Simulation summary

- orthorhombic Au4InSb3 (gold indium antimonide) [Cmmm]: MACE-MPA-0 (machine-learned potential) (remark: without LO-TO splitting) ω_max(Γ) 114 cm⁻¹
- trigonal Nb3Si5C8 [P3m1]: SevenNet-l3i5 (machine-learned potential) GH 76.61 GPa, VRH-averaged elastic modulus E 203.1 GPa, elastic stiffness constant C11 328.4 GPa, elastic stiffness constant C12 129.4 GPa, elastic stiffness constant C13 120.2 GPa, elastic stiffness constant C33 350.4 GPa